Computed values

crystal, case, functional, remark, result
P in place of Si at the coincidence-lattice heterointerface of C54 TiSi2(001) and N-terminated TiN(111), "1 solute atom/1.38 nm², supercell matching 7:19 surface cells, rotation θ = 4.2°, ε(TiN) = -3.1%, -3.6%, with a < b < c", PBEsol, "not checked against measurements; an idealized interface, with no sites tried inside the TiN; may depend strongly on the coverage", "segregation energy at the most stable site, relative to a substitutional site in bulk TiSi2 (negative = favorable segregation) 0.11 eV"
In2O3 in the amorphous phase, "In atom (neighbours O at 1.99, 2.08, 2.11, 2.23 and 2.36 Å; nearest metal In at 3.24 Å; 2.27 Å from the defect) at an O vacancy (charge +2; the missing O was bonded to 3 In; nearest metals In at 2.3 Å, In at 2.3 Å, In at 2.6 Å, In at 3.0 Å and In at 3.5 Å)", LAK ΔSCF on r2SCAN geometries, "not checked against measurements; a learned potential made the glass; includes a lasting rearrangement of the glass; without the cell's charged background, about 0.2 eV higher per unit of positive charge", "EB(In 3d) − ⟨EB(In 3d, defect-free film)⟩ 0.15 eV"